Calculated properties

GaN(0001) with three OH and one H2O per four outermost Ga atoms, one on each, C atom (in C2H5Zn; bonded to 3 H and C) of the adsorbed product of the step O-H* + ZnEt2 → O-ZnEt* + C2H6, 0.95 nm⁻² coverage; r2SCAN on r2SCAN+rVV10 geometries (remark: the slab has an unscreened polarization field; the surface is metastable, as it has a lower form; the product may have lower forms); Q_Bader of C (ground state) 0.04 e; final-state partial charge on C from Bader analysis, including the charge of the core hole -1.08 e; adsorbate's uptake of Bader electrons in response to core ionisation (overstates the charge transfer) 0.10
unmodified tantalum (110), ordered monolayer of the sulfonic acid C10H5F17O3S (R-SO3H → RSO3* + ½ H2, R = 1H,1H,2H,2H-perfluorodecyl), molecular coverage 2.61 nm⁻², 1 per periodic cell; rev-vdW-DF2 (remark: this kind of calculation missed its lab check); film thickness from the topmost atom of the uncoated substrate to the topmost atom of the monolayer, ignoring hydrogen 12.9 angstrom
Nb (Im-3m), vacancy-assisted Bi migration, occupying the Nb lattice site, associated with a missing Nb atom; optB86b-vdW on r2SCAN geometries (remark: not checked against measurements); activation energy for migration in three dimensions 0.90 eV; peak energy of the highest impurity–vacancy exchange step, measured from the most strongly bound impurity–vacancy pair 0.47 eV; solute–vacancy binding enthalpy at 0 K (positive when the pair is bound) 0.55 eV
loss of one H from AlH2(N(CH3)3)* to form AlH(N(CH3)3)* and H* on mixed Al/Ru-terminated RuAl(110); rev-vdW-DF2 (remark: this method puts whole depositions too far uphill); ΔE_rxn (species adsorbed separately) -0.05 eV
monoclinic ZrO2, Sr substitutional on Zr paired with a C substitutional on O, charge -1, spin 1/2, on the O site with 3 Zr at a mean 2.09 Å, about C1 symmetry, nucleus: Sr with 6 O at 2.29 to 2.50 Å, part of the defect, 2.9 Å from the atom with the most spin; DD-PBE0 on HSE06 geometries (remark: the isotropic part lacks core polarization); isotropic hyperfine interaction constant A_iso for ⁸⁷Sr 1.61 MHz; dipolar hyperfine coupling constant T of ⁸⁷Sr (A∥ = a_iso + 2T) -0.24 MHz
rhombohedral LaAlO3 (R-3c), Co on Al's site; HSE06; Co–O nearest-neighbour bond length for charge +2 1.82 angstrom; off-centre displacement of the Co atom at charge +2 0.00 angstrom; Co–O nearest-neighbour bond length for charge +1 1.86 angstrom; off-centre displacement of the Co atom at charge +1 0.00 angstrom; Co–O nearest-neighbour bond length for charge 0 1.91 angstrom; off-centre displacement of the Co atom at charge 0 0.00 angstrom
NbN (P-6m2), Ga at an interstitial site; RPBE on r2SCAN geometries (remark: not checked against measurements); E_sol(Ga) vs. bulk Ga 9.44 eV
quartz-type GeO2, N substitutional on O paired with a N substitutional on O, charge -1, spin 1/2, about C1 symmetry, nucleus: O with 2 Ge at 1.74 to 1.76 Å, 2.88 Å from the atom with the most spin; HSE06 (remark: this charge is never the stable one); smallest-magnitude principal value of the ¹⁷O hyperfine tensor -3.48 MHz; intermediate-magnitude principal value of the ¹⁷O hyperfine tensor -3.61 MHz; principal component of A(¹⁷O) with the largest absolute value -6.79 MHz; core-polarization contribution to the ¹⁷O isotropic hyperfine coupling constant 0.44 MHz
gaseous BBr2, name: boron dibromide; G0W0@ωB97X-D3(BJ)//ωB97X-D3(BJ) (remark: not checked against measurements); binding energy of the occupied level numbered 7 from the HOMO, degenerate sets counted once 13.8 eV; binding energy of the occupied level numbered 8 from the HOMO, degenerate sets counted once 14.1 eV; binding energy of the occupied level numbered 9 from the HOMO, degenerate sets counted once 16.2 eV; binding energy of the occupied level numbered 10 from the HOMO, degenerate sets counted once 16.8 eV; binding energy of the occupied level numbered 11 from the HOMO, degenerate sets counted once 24.8 eV; binding energy of the occupied level numbered 12 from the HOMO, degenerate sets counted once 25.6 eV
a-InGaZnO (In:Ga:Zn = 10:1:1), O atom (bonded to 3 In and 1 Zn at 2.04 to 2.28 Å), defect-free quenched configuration #5; LAK on r2SCAN geometries (remark: such values missed their lab check; a learned potential made the glass); ¹⁷O quadrupole coupling constant (C_Q) 3.24 MHz
OH-terminated m-HfO2(-111) (terminal OH: 2.3 nm⁻², bridging OH: 2.3 nm⁻²), C atom (in C12H30N4W; bonded to 3 H and C; 2.4 Å above the adsorbate-free surface's top heavy atom; one of 3 alike) of reacted W(NtBu)2(NMe2)2 (turned into C12H31N4OW (with OH from the slab, on Hf and O)), 0.57 nm⁻² coverage; r2SCAN on r2SCAN+rVV10 geometries (remark: other products may be lower); Q_Bader of C (ground state) 0.03 e; final-state partial charge on C from Bader analysis, including the charge of the core hole -1.07 e; adsorbate's uptake of Bader electrons in response to core ionisation (overstates the charge transfer) 0.15; full span of initial-state C 1s XPS shifts within the set of like atoms (highest − lowest) 0.08 eV
wurtzite AlN with Mg on 25% of the cation sites and Hf on 25% of the cation sites, with the dopants filling whole columns along c, stress-free, Al24Mg12Hf12N48 cell, uniform polarization reversal through the layered hexagonal structure; r2SCAN (remark: the same calculation in r2SCAN+rVV10 missed its lab check; real films switch at far lower fields); forward-switching intrinsic E_c, from the steepest gradient of the energy–polarization path 10.6 MV/cm; intrinsic E_c from the steepest slope of the path (backward) 10.6 MV/cm
gaseous BCl2(NCO), name: dichloro(isocyanato)borane; binary-encounter-Bethe (BEB) theory on G0W0 levels//ωB97X-D3(BJ) (remark: this method missed its lab check); peak electron-impact total ionization cross section (TICS) 12.4 Å²
PF3 adsorbed on the (110) facet of Mo5Si3 with Si as the terminating layer; r2SCAN+rVV10//rev-vdW-DF2 (remark: the same calculation in rev-vdW-DF2 missed its lab check); ΔE_ads (negative for stable adsorption) -1.50 eV; E_f [HF(g)/PH3(g)/H2(g) reference] -2.90 eV
Rh(111) (clean), band of the Rh-F stretch of F bonded to Mo and Rh (mixed with the skeletal bend at Mo bonded to five F and three Rh; 2 modes per cell) at the reacting site after the step MoF6 → MoF5* + F*, in-plane cell area of 1.0 nm²; r2SCAN+rVV10 (remark: such values missed their lab check in r2SCAN+rVV10; the product may have lower forms); lowest harmonic normal-mode frequency within the band 316 1/cm; ω_harm (highest mode of the band) 346 1/cm
diamond-cubic Ge, substitutional S impurity paired with a substitutional N impurity, lowest-energy configuration for each charge state; r2SCAN; V_rel (q = +1, E_F = VBM) -17.9 Å^3; relaxation volume (charge state +1, electron reservoir at the CBM) -10.5 Å^3; sensitivity of the defect formation energy to biaxial tensile strain in the (001) plane, charge state +1, electron chemical potential at the VBM 104 meV/%; strain derivative of the defect formation energy for uniaxial stress along [110] (tensile strain positive), charge state +1, E_F at the VBM, minimum over defect orientations -24 meV/%; strain coefficient of the formation energy (tension positive) for uniaxial loading along [110] with free lateral relaxation, most positive over orientations, charge +1, Fermi level at E_V 127 meV/%
aqueous Si-Br bond hydrolysis in the halogen-etched Si model cluster Si(SiH3)3-Br, associative mechanism, in pure water, 2 extra water molecules treated explicitly; r2SCAN-D4/SMD//B3LYP-D4 (remark: this method missed its lab check; no saddle was found, so a constrained structure stands in for it); free energy of the Si–O bond-forming transition state TS1 relative to the isolated reactants at 25 °C 26.8 kJ/mol
CH3O on Mo(110) with 10.7 preadsorbed O atoms per nm², in-plane cell area 1.12 nm²; r2SCAN+rVV10//rev-vdW-DF2 (remark: the same calculation in rev-vdW-DF2 missed its lab check on clean surfaces; the layer rearranges into a lower form than its reference; the layer has a lower arrangement that the search missed); E_f [CH4(g)/H2O(g)/H2(g) reference] -0.74 eV; change in adsorption energy relative to the clean surface (positive = weaker binding) -0.18 eV
an O vacancy holding one H in amorphous In-Ge oxide (In:Ge = 5:1), mean over sites; DD-PBE0 (remark: a learned potential made the glass; not checked against measurements); reaction energy of H2 gas with the vacancy to fill it, per H atom, charge 0 empty and +1 filled, Fermi level at the conduction band edge (CBM), negative if favorable -0.17 eV; reaction energy of H2 gas with the vacancy to fill it, per H atom, charge +2 empty and +1 filled, Fermi level at the conduction band edge (CBM), negative if favorable -0.48 eV
clean AlN(10-10) surface after uptake of 6.5 F atoms/nm², removal of one surface atom as AlF3(g), surface area of 0.93 nm² per cell; RPBE//r2SCAN+rVV10 (remark: not checked against measurements; a rebuilt layer, which a real surface needn't reach; an upper bound); ΔE_removal at the most favorable site found, with any ligands drawn from the surface 6.61 eV
decomposition of SiH3CH3* to CH3* + SiH3* on amidinate-covered Ni/Si-terminated NiSi(111) at 1.3 iPr-amd/nm², 1.54 nm² cell, iPr-amd: N,N'-diisopropylacetamidinate; harmonic transition-state theory on r2SCAN+rVV10//rev-vdW-DF2 (remark: the same calculation in rev-vdW-DF2 missed its lab check on clean surfaces' barriers; only an estimate, as no saddle converged); lg(k_rev/s⁻¹) at 300 °C, site-normalised, unit coverages -7.4; log₁₀ of the reaction probability per gas-surface collision at 300 °C, without blocking by the layer -10.2
β-Si3N4, P substitutional on Si paired with a Ge substitutional on Si, N↑ − N↓ equivalent to 0 μB at q = -1 and 1 μB at q = -2, higher-lying local minimum at q = -2; HSE06 (remark: it has rearranged away from the named sites; one charge is never the lowest (negative U); such energies were too low in their lab check); vertical photoionization energy for electron emission from charge state -2 1.86 eV; vertical luminescence energy for valence-band hole capture, initial defect charge -2 3.91 eV
indium gallium oxide (amorphous, 1 In per 1 Ga), O atom (bonded to 1 In and 2 Ga; 3.02 Å from the defect) at an O vacancy with one H 3.2 Å away (charge -1; as H on metal; the missing O was bonded to 1 In and 2 Ga; the metals nearest to the vacant site are In at 1.7 Å, Ga at 1.7 Å, Ga at 2.2 Å, Ga at 2.6 Å and Ga at 3.5 Å); r2SCAN (remark: not checked against measurements; a learned potential made the glass; metals trap two of the electrons, and in HSE06 such forms are almost never as stable as charge +1; includes a lasting rearrangement of the glass; without the cell's charged background, about 0.2 eV higher per unit of positive charge; with the core hole its sign may differ); initial-state chemical shift of the O 1s binding energy from its mean in the defect-free film 0.10 eV; defect-induced initial-state shift in the O 1s binding energy of the same atom 0.01 eV
Ru (P63/mmc), Ni-O pair (Ni on Ru's site and interstitial O), 96-site supercell, 1.79 Å apart, sharing no host neighbours, O beside 3 Ru; RPBE on rescaled r2SCAN geometries (remark: not checked against measurements); binding energy of the complex (positive if association is favoured) 0.294 eV
SiFCH3* dissociation to CH3* and SiF* on the Si termination of ZrSi2(021) (c < a < b setting); rev-vdW-DF2 (remark: this method missed its lab check); energy barrier for the surface reaction from the adsorbed initial state 1.32 eV
Al(111) (clean surface), C atom (in C2H4; bonded to 2 H and C, and to Al of the surface; one of 2 alike) of the adsorbed product of the step Et* → CH2=CH2* + H* (earlier: Et is adsorbed alone), 0.91 nm⁻² coverage; RPBE ΔSCF on r2SCAN+rVV10 geometries (remark: not checked against measurements; the product may have lower forms); vacuum-referenced C 1s binding-energy shift (work function of the adsorbate-free surface added) vs. gas-phase C2H6 (C bonded to 3 H and C) -3.58 eV
rutile-structured SnO2(110) after surface fluorination to 9.3 F/nm², reaction Sn* + 4 F* + HBr(g) → Sn vacancy + SnF3Br(g) + HF(g) at a top Sn atom (originally bonded to 5 O and 1 F), surface area of 1.29 nm² per cell; RPBE//r2SCAN+rVV10 (remark: r2SCAN+rVV10 missed its lab check on which materials etch; sensitive to the slab's thickness); overall reaction energy per removed atom 2.08 eV
corundum (Al2O3), Hf substitutional on Al, charge state -1, free-carrier scattering neglected, defect concentration 1 × 10²⁰ cm⁻³, directionally averaged; r2SCAN + T-matrix and Boltzmann transport (remark: this method missed its lab check on dopants that give free carriers; the defect's scattering is probably a little low; may not be converged in the phonon mesh); lattice thermal conductivity κ_L at 200 K 34.1 W/m·K; lattice thermal conductivity κ_L at 400 K 18.4 W/m·K; lattice thermal conductivity κ_L at 600 K 13.2 W/m·K
regular Al-O bond in the near-interface region of Al2O3 on the (001) surface of Ge, 0.9 Å into the amorphous Al2O3 from interface 1, the upper (001) face of Ge against Al2O3, total charge 0, reaction: Al-O + HF → Al-F + H-O; r2SCAN+rVV10 (remark: one path at one site in one model; the end is hardly a minimum; not checked against measurements); energy of reaction (final minus initial state) 0.97 eV
surface formed when 1.7 Br atoms per nm² are added to clean Si(100) with p(2×2) dimer buckling, recoil ejection of SiBr from the surface, 1.18 nm² cell, 0 K, one simulation of a 16.93 eV kick along the outward normal to the whole SiBr unit, which is anchored by 3 Si-Si bonds and whose Si sits 2.08 Å below the top atom; r2SCAN molecular dynamics; potential energy change ΔV at 9.5 fs along the trajectory 0.91 eV; potential energy change ΔV at 19.47 fs along the trajectory 2.67 eV; potential energy change ΔV at 29.74 fs along the trajectory 4.20 eV; potential energy change ΔV at 40.39 fs along the trajectory 5.18 eV; potential energy change ΔV at 53.41 fs along the trajectory 6.24 eV; potential energy change ΔV at 65.24 fs along the trajectory 7.19 eV
hydrogen interstitial (H_i) in the vicinity of the Al2O3–4H-SiC(0001) interface, 2.5 Å into the 4H-SiC from interface 2, the C face, (000-1), of 4H-SiC against Al2O3, bonded to 1 C + 1 Si at charge +1, bonded to 1 C at charge -1; HISS (remark: one site in one model; a metastable level in HSE06; the same calculation in HSE06 missed its lab check); (+1/0) charge transition level above the VBM of 4H-SiC 2.33 eV; (0/-1) charge transition level above the VBM of 4H-SiC 2.15 eV
an extra O atom in amorphous Ru80P20, in one cell, at the most stable site, with nearby atoms Ru 1.92, Ru 2.04, Ru 2.05, Ru 2.10 Å away; r2SCAN (remark: a most stable site has a host atom moved to another place, and a lower one may have been missed; a learned potential made the glass); O vib. freq. (lowest of 3, fixed host) 401 1/cm; partial-Hessian vibrational frequency (only the O atom displaced, middle of three modes) 473 1/cm; ω_max of the three O vibrational modes in the frozen-host approximation 609 1/cm